{"formula": "Ga5MnSc", "sg": "P4/mmm", "xc": "r2SCAN meta-GGA", "average QTAIM atomic volume of Sc [Å3]": 11.3, "average QTAIM atomic volume of Mn [Å3]": 12.8, "average QTAIM atomic volume of Ga [Å3]": 18.7}
{"formula": "SrCuAlGe2", "sg": "I-4m2", "xc": "r2SCAN meta-GGA", "Sr 4d partial density of states at the Fermi level per eV per Sr atom": 0.27, "Cu 3d partial density of states at the Fermi level per eV per Cu atom": 0.12, "Al 3p partial density of states at the Fermi level per eV per Al atom": 0.17, "Ge 4s partial density of states at the Fermi level per eV per Ge atom": 0.11, "Ge 4p partial density of states at the Fermi level per eV per Ge atom": 0.26}
{"formula": "Ge2RhSc2", "sg": "P4/mbm", "xc": "r2SCAN meta-GGA", "average interband ε₂ between 800 and 2500 nm": 18}
{"formula": "K3Mn2Br2Cl5", "sg": "I4/mmm", "xc": "r2SCAN+U+rVV10", "EFG Vzz (Mn) [×10²¹ V/m²]": -0.38, "Mn quadrupolar asymmetry parameter ηQ": 0.00, "magnitude of the Mn quadrupole coupling constant [MHz]": 3.06, "highest NQR transition frequency for Mn [MHz]": 0.918, "EFG Vzz (Br) [×10²¹ V/m²]": 11.1, "Br quadrupolar asymmetry parameter ηQ": 0.00}
{"formula": "SrCu3In3", "sg": "Pmmn", "xc": "r2SCAN meta-GGA", "nearest-neighbour Cu–Cu distance [Å]": 2.54, "Cu–In nearest-neighbor distance [Å]": 2.66, "Sr–Cu nearest-neighbor distance [Å]": 3.12}
{"formula": "K2MnO12P4", "sg": "Cc", "xc": "r2SCAN+U", "V/N [Å3/atom]": 14.1}
{"formula": "MgMnAsO6", "sg": "P-31c", "xc": "r2SCAN+U", "EFG Vzz (Mg) [×10²¹ V/m²]": -0.13, "Mg quadrupolar asymmetry parameter ηQ": 0.00, "magnitude of the Mg quadrupole coupling constant [MHz]": 0.615, "highest NQR transition frequency for Mg [MHz]": 0.185, "EFG Vzz (Mn) [×10²¹ V/m²]": 1.56, "Mn quadrupolar asymmetry parameter ηQ": 0.00}
{"formula": "CoMoTiV", "sg": "P4mm", "xc": "r2SCAN meta-GGA", "Ti 3d partial density of states at the Fermi level per eV per Ti atom": 0.51, "V 3d partial density of states at the Fermi level per eV per V atom": 0.91, "Mo 4d partial density of states at the Fermi level per eV per Mo atom": 0.68, "Co 3d partial density of states at the Fermi level per eV per Co atom": 0.37}